First-principles data

Within r2SCAN on r2SCAN+rVV10 geometries, a surface Ru atom (bonded to 6 Al and 4 Ru, and to O of the adsorbate; 0.1 Å above the adsorbate-free surface's top heavy atom) beside intact adsorbed N2O on clean RuAl(110) surface (adsorbed at a surface density of 1.00 × 10¹⁴ per cm²) (remark: at best metastable, as a reacted form is lower) is found to have an initial-state Bader charge of Ru (no core hole) of -1.32 e and a Bader charge on core-ionised Ru, counting the hole's positive charge of -1.25 e. Within r2SCAN on r2SCAN+rVV10 geometries, a surface Ru atom (bonded to 9 Ru, and to N of the adsorbate; 0.1 Å above the adsorbate-free surface's top heavy atom; one of 3 alike) beside intact adsorbed SiH(NMe2)3 on clean Ru(0001) (adsorbed at a surface density of 0.99 × 10¹⁴ per cm²) (remark: at best metastable, as a reacted form is lower) is found to have an initial-state Bader charge of Ru (no core hole) of 0.05 e and a Bader charge on core-ionised Ru, counting the hole's positive charge of -0.22 e.